- wurtzite AlN with Gd on 33.3% of the cation sites, (0001) film at +3% biaxial strain, one quasi-random Al32Gd16N48 cell, uniform polarization reversal through the layered hexagonal structure: r2SCAN+rVV10 (remark: not checked against measurements) switching barrier 235.9 meV per formula unit, energy of the reversed state relative to the start, with the dopants left in place 1.2 meV per formula unit
- amorphous SiO2 with 1.4 free OH per nm², one impact of a neutral 25 eV H atom, incident along the normal, aimed at a point 0.1 Å from the highest Si atom, on a line that passes 1.28 Å from O at the top and 1.96 Å from H 0.1 Å above the top, slab at 0 K, depths below the host's highest atom, negative above it: r2SCAN molecular dynamics (remark: the pseudopotentials make the closest collision's repulsion too low; one trajectory, not a mean; a learned potential made the glass) kinetic energy of the slab (at 0.1 fs) 0.00 eV, kinetic energy of the slab (at 1 fs) 0.00 eV, kinetic energy of the slab (at 2 fs) 0.00 eV, kinetic energy of the slab (at 2.9 fs) 0.00 eV, kinetic energy of the slab (at 3.9 fs) 0.04 eV, kinetic energy of the slab (at 4.6 fs) 0.60 eV
- F-covered bixbyite In<sub>2</sub>O<sub>3</sub>(111) with 3.4 F atoms per nm², reaction In(NMe2)* + F* + Ga(NMe2)3(g) → In(NMe2)2* + GaF(NMe2)2(g) at a top In atom (originally bonded to 3 O and 3 F), 1.78 nm² cell: rev-vdW-DF2//r2SCAN+rVV10 (remark: not checked against measurements; a state may be metastable) reaction energy of the ligand's uptake 0.40 eV
- Al-terminated D513 Pd2Al3(0001) with a flat, clean surface, cut with its top layer 1.02 Å above the next (Pd) layer, primitive surface cell: r²SCAN (remark: not checked against measurements) fraction of electrons reflected into another band 0.12
- gaseous ZrCp(NMe2), name: (cyclopentadienyl)(dimethylamido)zirconium: B2GP-PLYP-D3(BJ)//ωB97X-D3(BJ) (remark: not checked against measurements; a ground state's spin is unsure) adiabatic electron affinity 0.21 eV, anion vertical detachment energy 0.24 eV
- zinc-blende ZnS, sulfur-on-zinc antisite defect, charge -1, C1 symmetry, atom: the defect's S, with 1 S as neighbours: r²SCAN (remark: may depend on the cell's size and k-points) on-site force constant (stiffest axis, with all other atoms held) 12.4 eV/Å², on-site force constant (middle axis, with all other atoms held) 3.66 eV/Å², on-site force constant (softest axis, with all other atoms held) 1.03 eV/Å²
- OH-terminated m-HfO<sub>2</sub>(-111) (terminal OH: 2.3 nm⁻², bridging OH: 2.3 nm⁻²), Cl atom (in Cl3Hf; bonded to Hf) of the adsorbed product of the step O-H* + HfCl4 → O-HfCl3* + HCl, coverage 0.76 per nm²: PBEsol ΔSCF on r2SCAN+rVV10 geometries (remark: not checked against measurements; the product may have lower forms) core-level Cl 2p3/2 binding-energy shift (relative to Cl bonded to Hf in gaseous HfCl4) -2.34 eV
- OH/H-terminated Si(100)-(2×1) (one of each per dimer, all OH on the same side of the dimer row), Zr atom (in C8H25N4Zr; bonded to 4 N, and to O of the surface) of reacted Zr(NMe2)4 (turned into C8H25N4Zr (with H from the slab, on O)), coverage 0.85 per nm²: r2SCAN+rVV10 (remark: other products may be lower) shortest bond length Zr-N 2.05 Å, longest bond length Zr-N 2.46 Å, bond length Zr-O (to the surface) 1.99 Å, height above the adsorbate-free surface's top heavy atom 2.0 Å
- CdS (cadmium sulfide) (P6<sub>3</sub>mc, No. 186), In_Cd at the (0001) I2 stacking fault, charge +1: r²SCAN (remark: not checked against measurements) segregation energy (on the site nearest the fault plane, negative if bound, from the side of the polar fault on which the guest's energy is lower) 0.043 eV, segregation energy (on the lowest site near the fault, negative if bound, from the side of the polar fault on which the guest's energy is lower) 0.008 eV
- bare Cu(111), reaction C4H9S* → C4H9* + S* at a full inhibitor layer of butanethiol (bound by BuSH → C4H9S* + ½ H2; 6.1 per nm²), 1.48 nm² cell: r2SCAN+rVV10 S-C distance at the transition state (a bond that the reaction breaks) 2.62 Å, lower bound on the transition state's imaginary frequency 161 cm-1
- a-InGaZnO (In:Ga:Zn = 1:4:1), O atom (bonded to 2 In and 2 Ga; 3.55 Å from the defect) at an O vacancy holding two H (charge +2; as one H on metal and a hydroxyl; the missing O was bonded to 3 Ga; nearest metals Ga at 1.8 Å, Ga at 2.4 Å, Ga at 2.8 Å, Ga at 2.9 Å and Ga at 3.1 Å): LAK on r2SCAN geometries (remark: such values missed their lab check; a learned potential made the glass; the sign means little, as η is near 1) quadrupole coupling C_Q of ¹⁷O -1.91 MHz
- polar Pca2₁ phase of ZrO<sub>2</sub> with 6.25 cat.% In and compensating vacancies on 1.56% of O sites, (111) film at -2% biaxial strain, one quasi-random Zr30In2O63 cell, single domain, axis 1 the long one and 3 along the polarization as counted from fluorite: r2SCAN+rVV10 (remark: not checked against measurements) piezoelectric constant e33 -1.90 C/m², piezoelectric constant e31 -1.10 C/m², piezoelectric constant e32 -1.81 C/m², piezoelectric constant e15 -0.06 C/m², piezoelectric constant e24 0.76 C/m²
- pair of neutral Co and Kr atoms in vacuum, lowest electronic state found: scalar-relativistic r2SCAN energy of the next electron configuration found above the lowest (0.4 Å apart) 0.24 eV, energy of the next electron configuration found above the lowest (0.5 Å apart) 0.57 eV, energy of the next electron configuration found above the lowest (1 Å apart) 0.40 eV, energy of the next electron configuration found above the lowest (1.2 Å apart) 0.46 eV, energy of the next electron configuration found above the lowest (1.3 Å apart) 0.02 eV, energy of the next electron configuration found above the lowest (1.4 Å apart) 0.33 eV
- an isolated pair of neutral N and In atoms, lowest electronic state found, relative to the separate atoms: scalar-relativistic r2SCAN (remark: not checked against measurements) interaction energy (1 Å apart) 52.29 eV, interaction energy (1.1 Å apart) 32.41 eV, interaction energy (1.2 Å apart) 19.67 eV, interaction energy (1.3 Å apart) 11.49 eV, interaction energy (1.4 Å apart) 6.290 eV, interaction energy (1.5 Å apart) 3.088 eV
- surface reaction AlClI<sub>3</sub>_ads → AlClI<sub>2</sub>_ads + I_ads on IrAl(110), Al/Ir termination: rev-vdW-DF2 (remark: this method missed its lab check; a bond is so stretched that an adsorbate may be little more than its pieces; the saddle has no imaginary mode on a rigid slab; further bonds break past the saddle) activation barrier from the adsorbed reactant 0.02 eV
- V_O defect in the interface region of a-HfO<sub>2</sub> on a-InGa<sub>3</sub>Zn<sub>2</sub>O<sub>8</sub>, 2.0 Å into the amorphous HfO2 from interface 1, at a site bonded to 3 Hf + 1 Zn: TASK (remark: one site in one model; one charge is only metastable; includes a wider rearrangement of the stack; a lower structure may be missing; the same calculation in HSE06 missed its lab check) transition level above valence band of amorphous InGa3Zn2O8 (+2/0) 4.06 eV